Computed values

Task: estimate the optB88-vdW//rev-vdW-DF2 result for H transfer from adsorbed Mo(N(CH3)2)4 to the surface to form Mo(CH3NCH2)(N(CH3)2)3* + H* on Mo(110) already covered with 11.4 O atoms/nm² (lateral cell area: 1.75 nm²) (remark: the same calculation in rev-vdW-DF2 missed its lab check on clean surfaces' barriers; the layer has a lower arrangement that the search missed; any barrier to entering the layer is left out).
Answer: transition-state energy referenced to the vapour-phase reactant -1.81 eV